Computed values

SrPt2 [Fd-3m] by DFT (r2SCAN) -> Eliashberg coupling constant λ 0.54, share of the total EPC constant due to the three lowest-frequency phonon branches 28 %, SC transition temperature (Tc) 1.2 K, superconducting Tc from anisotropic theory 1.5 K, critical temperature Tc estimated with McMillan's equation 1.3 K, Allen–Dynes Tc 1.3 K; vs experiment: superconducting temperature = 0.7 K (C15)
Sr2ZrVO6 [P-1] by r2SCAN+U (remark: without LO-TO splitting) -> top zone-centre optical mode 819 cm⁻¹
ZnInCrS4 [No. 74] by DFT (r2SCAN) -> root-mean-square displacement of chromium atoms along a at 298 K 0.076 Å, rms displacement u_rms of Cr along [010] at T = 298 K 0.079 Å, root-mean-square displacement of chromium along the c axis at 298 K 0.076 Å, root-mean-square displacement of sulfur atoms along a at 298 K 0.082 Å, rms displacement u_rms of S along [010] at T = 298 K 0.085 Å, root-mean-square displacement of sulfur along the c axis at 298 K 0.083 Å
Sc3RuPt2Ga3 [No. 189] by PBEsol+SOC -> ρ (I ∥ a) at room temperature 67 μΩ cm, electrical resistivity along the c axis at room temperature 86 μΩ cm